{"formula": "ZrHCp2Cl adsorbed on Al-terminated D023-ZrAl3(110)", "xc": "RPBE//rev-vdW-DF2", "remark": "the same calculation in rev-vdW-DF2 missed its lab check; some starts fell apart, so it may be short-lived", "formation energy (against Zr(s), CH4(g), HCl(g) and H2(g)) [eV]": 9.09}
{"formula": "indium phosphide (InP)", "case": "Mg(In)–P(In), in the q = +1 charge state", "xc": "r2SCAN", "Bader charge of P (one atom 1.3 Å from the defect's centre) [e]": -0.70, "Bader charge of P (one atom 2.1 Å from the defect's centre) [e]": 0.06, "Bader charge of P (mean over 2 atoms 3.0 Å from the defect's centre) [e]": -0.55, "Bader charge of P (mean over 2 atoms 3.3 Å from the defect's centre) [e]": -1.05, "Bader charge of In (mean over 2 atoms 3.5 Å from the defect's centre) [e]": 0.82, "Bader charge of In (mean over 2 atoms 3.6 Å from the defect's centre) [e]": 0.82}
{"formula": "titanium monosilicide (TiSi)", "sg": "Pnma, #62", "case": "oxygen atoms inserted at random interstitial positions, 12.0 defects per 100 lattice sites", "xc": "LDA on PBEsol geometries", "remark": "a cell changed shape, which a film might not allow", "density of states at the Fermi level [states/(eV atom)]": 0.42}
{"formula": "non-crystalline In–Ga–Zn oxide with [In]:[Ga]:[Zn] = 3:1:1", "case": "In atom (neighbours O at 2.10, 2.11, 2.20 and 2.21 Å; H at 1.82 Å; nearest metal In at 3.24 Å; 1.82 Å from the defect) at an O vacancy with one H 3.9 Å away (charge +1; as H on metal; the missing O was bonded to 1 In and 3 Zn; the metals nearest to the vacant site are Zn at 2.0 Å, Zn at 2.1 Å, Zn at 2.4 Å, In at 2.5 Å and In at 3.0 Å)", "xc": "r²SCAN ΔSCF", "remark": "not checked against measurements; a learned potential made the glass; without the cell's charged background, about 0.2 eV higher per unit of positive charge", "core-level In 3d binding-energy shift (relative to its element's mean in the defect-free film) [eV]": 0.23}
{"formula": "TaB2", "sg": "P6/mmm", "case": "Be migration by the interstitial mechanism", "xc": "PBEsol on r²SCAN geometries", "remark": "not checked against measurements", "migration barrier (in all three dimensions) [eV]": 1.98, "solution energy at the highest saddle (against bulk Be) [eV]": 6.97, "energy of the true interstitial above the lowest form, where it takes a host atom's site [eV]": 1.44, "migration barrier as a true interstitial, never resting on a host atom's site [eV]": 0.54}
{"formula": "amorphous In-Ga-Zn oxide (In:Ga:Zn = 2:3:1)", "case": "Ga atom (neighbours O at 1.81, 1.86, 1.86 and 1.90 Å; nearest metal Ga at 2.94 Å), defect-free, quenched sample 8", "xc": "HSE06 ΔSCF on r²SCAN geometries", "remark": "not checked against measurements; a learned potential made the glass", "core-level Ga 2p binding-energy shift (relative to its element's mean in the defect-free film) [eV]": 0.35}
{"formula": "alpha-quartz GeO2", "sg": "P3121", "case": "Hf on Ge's site next to P on Ge's site, in its lowest form at each charge", "xc": "DD-r²SCAN", "remark": "not checked against measurements", "relaxation volume (charge +1, Fermi level at the valence band top) [Å³]": 8.9, "relaxation volume (charge +1, Fermi level at the conduction band bottom) [Å³]": 16.5, "slope of the formation energy with tensile biaxial strain in the (001) plane (charge +1, Fermi level at the valence band top) [meV/%]": -36, "slope of the formation energy with tensile strain under uniaxial stress along [100] (charge +1, Fermi level at the valence band top, minimum over orientations) [meV/%]": -42, "slope of the formation energy with tensile strain under uniaxial stress along [100] (charge +1, Fermi level at the valence band top, maximum over orientations) [meV/%]": 38}
{"formula": "ZnF2(110) with an extra ZnF2 formula unit", "case": "added Zn atom (originally bonded to 5 F) carrying 1 PMe3, 1.65 nm² surface cell", "xc": "r²SCAN+rVV10", "remark": "a state may be metastable", "Bader charge of the Zn atom [e]": 1.27, "total Bader charge of the ligands [e]": 0.37, "outward displacement of the Zn atom [Å]": 0.38, "length of the Zn atom's shortest bond to the surface [Å]": 1.90, "number of the Zn atom's remaining bonds to the surface": 3}
{"formula": "solid C16H41N3Si3 (SMILES CC(C)N=C(N(C(C)C)[Si](C)(C)C)N([Si](C)(C)C)[Si](C)(C)C)", "case": "molecular crystal, space group P-1, 2 formula units per primitive cell", "xc": "rev-vdW-DF2", "remark": "this method missed its lab check on differences between like compounds", "change in zero-point energy on sublimation [kJ/mol]": -0.6}
{"formula": "TiSi2", "sg": "P6222", "case": "C40 structure, in shear on (0001) along [-12-10], other stresses relaxed", "xc": "PBEsol", "remark": "the same calculation in r2SCAN missed its lab check; in r2SCAN an instability sets in before the peak", "ideal shear strength (first peak of the true stress) [GPa]": 17.1}
{"formula": "a-ZrO2 on a-Al2O3", "case": "O atom (bonded to 3 Al at 1.80 to 1.85 Å; 4.0 Å from the defect's centre; 2.8 Å into the amorphous Al2O3 from the interface) at an O vacancy (charge +2; 0.5 Å into the amorphous Al2O3 from the interface) in a stack", "xc": "HSE06 ΔSCF", "remark": "atoms' shifts narrowly missed their lab check; one small model of the interface; includes a wider rearrangement of the stack; includes this model's interface dipole; not converged with the cell's size", "core-level O 1s binding-energy shift (relative to the mean line inside the amorphous ZrO2 without the defect) [eV]": 1.20}
{"formula": "(0001) surface of β-Si3N4 bearing 6.0 NH2 and 6.0 NH per square nanometer", "case": "band of the antisymmetric Si-N stretch of NH bonded to two Si (one mode per cell) at the reacting site after the step N-H* + Si(nPr)(OMe)3 → N-Si(nPr)(OMe)2* + MeOH, cell area 1.5 nm²", "xc": "PBEsol", "remark": "not checked against measurements; the product may have lower forms", "infrared intensity (per cell, field normal to the surface) [km/mol]": 73}
{"formula": "Ge(111) with one H on each top Ge atom", "case": "etch step (*Ge)SiHCl2 + H(g) → *Ge• + SiH2Cl2(g) (H• breaking the last Si-Ge back bond, from the Si side), 1.25 nm² surface cell", "xc": "HSE06-D3(BJ)//r²SCAN+rVV10 with a ωB97M-V cluster correction", "remark": "not checked against measurements", "adsorption energy before reaction (negative if bound) [eV]": 0.05}
{"formula": "single Cd atom on free-standing graphene with a six-atom vacancy (one ring removed) whose 6 edge atoms are each terminated by one F", "xc": "r²SCAN+rVV10", "remark": "this method missed its lab check", "energy relative to the free atom (at the transition state for passing through) [eV]": 2.49, "energy relative to bulk Cd (at the transition state for passing through) [eV]": 3.82, "energy relative to an adatom on the pristine sheet (at the transition state for passing through) [eV]": 2.66}
{"formula": "rhombohedral bismuth selenide", "case": "Zn(Bi) center, using elemental reference phases for the atomic chemical potentials", "xc": "r²SCAN+rVV10 with HSE06 band edges", "remark": "not checked against measurements", "formation energy with Fermi level in mid gap [eV]": 0.07, "most stable charge with Fermi level in mid gap [e]": -1}
{"formula": "Si on C's site near the interface of nitrided SiO2 on the polar faces of 4H-SiC", "case": "3.8 Å into the 4H-SiC from interface 1, the Si face, (0001), of 4H-SiC against nitrided SiO2, at a site bonded to 4 Si", "xc": "r2SCAN", "remark": "one site in one model; shallow levels aren't counted", "stable charge with the Fermi level at the VBM of 4H-SiC [e]": 1, "stable charge with the Fermi level at the CBM of 4H-SiC [e]": 0.00}
{"formula": "an O vacancy with added 2 H near the interface of monoclinic HfO2(001) on amorphous SiO2", "case": "0.7 Å into the monoclinic HfO2 from interface 1", "xc": "r2SCAN", "remark": "one site in one model; the passivant doesn't stay bonded at the defect; a nearby site is lower; a lower state of another sort isn't counted; its depth differs with its charge; not checked against measurements", "binding energy (positive if bound) relative to 2 free H atoms (Fermi level at the VBM of monoclinic HfO2) [eV]": 8.03}
{"formula": "ordered ZnSe0.25S0.75", "sg": "P-43m, #215", "case": "Bi(S) center, ordered phase of the alloy", "xc": "HSE06", "remark": "not checked against measurements", "emission width at 300 K (hole capture at charge -1) [eV]": 0.37}
{"formula": "zinc oxide (ZnO)", "case": "Ag(Zn)–Li(Zn), charge -1, spin 1/2, about Cs symmetry, nucleus: Li with 4 O at 1.92 to 2.09 Å, part of the defect, 2.87 Å from the atom with the most spin", "xc": "PBEsol on HSE06 geometries", "isotropic ⁷Li hyperfine coupling a [MHz]": -0.73, "axial ⁷Li hyperfine coupling b (A∥ = a + 2b) [MHz]": 0.84, "quadrupole coupling eQVzz/h of ⁷Li [MHz]": -0.09, "net spin on the atom (in its Voronoi cell) [electrons]": 0.004}
{"formula": "gallium and yttrium co-doped AlN, hexagonal BN-like polymorph with planarity enforced, 8.33% and 8.33% of cation sites respectively", "case": "relaxed lattice parameters and positions (zero stress), one Al40Ga4Y4N48 SQS, no configurational averaging", "xc": "r2SCAN", "remark": "not checked against measurements", "energy relative to the wurtzite phase [meV per formula unit]": 256.1}
{"formula": "non-crystalline In–Ga–Zn oxide with [In]:[Ga]:[Zn] = 1:3:6", "case": "O atom (neighbours Ga at 1.86 Å (which has 4 O), Ga at 1.90 Å (4 O), Zn at 2.05 Å (4 O), Zn at 2.10 Å (4 O)), quenched sample no. 8, free of defects", "xc": "LAK ΔSCF on r²SCAN geometries", "remark": "not checked against measurements; a learned potential made the glass", "core-level O 1s binding-energy shift (relative to its element's mean in the defect-free film) [eV]": 1.30}
{"formula": "Si28B6P4O75 model of BPSG with three B and two P for every 14 Si", "case": "reaction P-O + CH3OH → P-OCH3 + H-O of one molecule with one P-O bond, for cleavage of one typical 1.57 Å bond between the P under attack (bound to 4 O) and the departing O (bound to 1 P and 1 Si, bond angle 163°)", "xc": "rev-vdW-DF2 on r²SCAN+rVV10 geometries", "remark": "the same calculation in r2SCAN+rVV10 missed its lab check on reaction energies; the glass is a bond-switching model", "reaction energy (from the free gas and the empty glass, negative if favourable) [eV]": 0.22}
{"formula": "a-In-Ga-O (cation ratio In:Ga = 1:5)", "case": "O atom (bonded to 3 Ga; 2.09 Å from the defect) at interstitial H (charge -1; as a hydroxyl; nearest metals Ga at 2.3 Å, Ga at 2.7 Å, Ga at 2.7 Å, Ga at 2.7 Å and In at 2.8 Å)", "xc": "r2SCAN", "remark": "not checked against measurements; a learned potential made the glass; metals trap two of the electrons, and in HSE06 such forms are almost never as stable as charge +1; includes a lasting rearrangement of the glass; without the cell's charged background, about 0.2 eV higher per unit of positive charge; with the core hole its sign may differ", "initial-state O 1s binding-energy shift (relative to its element's mean in the defect-free film) [eV]": -0.46, "initial-state O 1s binding-energy shift (relative to the same atom without the defect) [eV]": -0.22}
{"formula": "reaction of TiF2I2 with HF to form TiF3I and HI in the gas phase", "xc": "transition-state theory with Eckart tunneling on PW6B95-D3(BJ)//ωB97X-D3(BJ)", "remark": "the same calculation in ωB97M-V missed its lab check on rates", "log10 of the rate constant in cm³ molecule⁻¹ s⁻¹ (100 °C, high-pressure limit)": -17.4, "log10 of the rate constant in cm³ molecule⁻¹ s⁻¹ (200 °C, high-pressure limit)": -16.4, "log10 of the rate constant in cm³ molecule⁻¹ s⁻¹ (300 °C, high-pressure limit)": -15.8, "log10 of the rate constant in cm³ molecule⁻¹ s⁻¹ (400 °C, high-pressure limit)": -15.3}